Crystal	Space group	System	Method	Computed largest spacing between adjacent energy levels near the Fermi level [eV]	Computed energy gap between occupied and unoccupied states [eV]
orthorhombic Cs₆Cl₅Br	#65	neutral Cl vacancy defect (Vac_Cl) (site 2 of 3), 24 atoms/cell	PBE0	5.025	0.000